Calculated properties

Calculations on CeRh (Cmcm) with DFT-r2SCAN yield an interband contribution to ε2 at 3 eV of 23 and an interband contribution to ε2 at 5 eV of 8.4.

Calculations on Mg3Ag4 (R-3) with DFT-r2SCAN yield an unscreened free-carrier plasma energy ħω_p of 7.89 eV, a minimum unscreened plasma energy over polarizations of 7.83 eV, a lowest bulk plasmon energy of 7.92 eV, a LSPR quality factor −ε′/ε″ (λ = 633 nm) of 1.5, an opaque-surface solar absorptance α_sol of 16 % and a light transmittance τv of a 10 nm layer of 31 %.

With DFT-r2SCAN, we obtain for Mg16CuAl12 (Cm) a 3d orbital population per Cu atom (occupied states) of 9.8, an occupied Cu 3d band centre relative to EF of -3.48 eV, a 3p orbital population per Al atom (occupied states) of 3.0 and an occupied Al 3p band centre relative to EF of -3.26 eV.

With DFT-r2SCAN, we obtain for VRh3Zn2 (Cmmm) a Vzz at the V nucleus of 1.56 ×10²¹ V/m², a (Vxx − Vyy)/Vzz at the V site of 0.27, a magnitude of e²qQ/h at the V site of 1.97 MHz and a highest ν_NQR(V) of 0.418 MHz.

With r²SCAN+rVV10, we obtain for Ca2Ag2US6 (C2/m) a calculated min. direct gap (incl. SOC) of 0.40 eV.

Calculations on HfTa2Pd9 (I4/mmm) with DFT-r2SCAN yield a 5d orbital population per Hf atom (occupied states) of 2.8, an occupied Hf 5d band centre relative to EF of -3.00 eV, a 5d orbital population per Ta atom (occupied states) of 3.7, an occupied Ta 5d band centre relative to EF of -3.21 eV, a 4d orbital population per Pd atom (occupied states) of 9.2 and an occupied Pd 4d band centre relative to EF of -3.45 eV.

Calculations on LiLaZr2N4 (Cmcm) with DFT-r2SCAN yield a valence-band separation Ev1 − Ev2 of 0.03 eV.

Calculations on NH4AlCl4 (I4_1/a) with r²SCAN+rVV10 yield an atomic volume of 17.2 Å³/atom.

Calculations on PtCu5Au4 (P4/mmm) with DFT-r2SCAN yield a formation enthalpy of -0.09 eV atom⁻¹.

Calculations on Bi2Nb3Se6 (P6_3/mcm) with DFT-HSE06 yield a calculated energy gap including spin-orbit interaction of 0.00 eV.

With DFT-r2SCAN, we obtain for La4Ag3Ga2 (P-3m1) a formation enthalpy of -0.35 eV atom⁻¹.

Calculations on FrCuF5 (Immm) with r²SCAN shifted to the HSE06 gap yield a static refractive index n(0) of 2.15, an electronic part of the relative permittivity (εel) of 4.64, an optical constant n at 589 nm of 2.75, a zero-frequency electronic birefringence Δn(0) of 0.887, a birefringence Δn at 589 nm of 2.015 and a direct optical absorption onset E_onset at 1 μm⁻¹ of 2.57 eV.